Compound & Symmetry & Method & Magnetic moment [μB/atom] \\
\hline
Ta$_4$Se$_9$ & Cmcm & r²SCAN+rVV10 & 0.00 \\
K7Sc15S18 & R-3 & r²SCAN+rVV10 & 0.00 \\
CaRh3Ga2 & P6/mmm & r2SCAN & 0.00 \\
Ir$_2$VAl & Fm$\bar{3}$m & r2SCAN & 0.00 \\